GGA-PBE run on MnS2 in Pa-3, (001) surface, 5.4 Å film (remark: doubtful) finished: work function = 4.3 eV
PBE+D3(BJ) run on Bi₂Te₂Se in R3m, two-dimensional (2D) nanosheet, 1L nanosheet finished: avg. NN distance rNN = 3.018 Å, distance between the outermost atomic planes = 7.449 Å, cell parameter a = 4.274 Å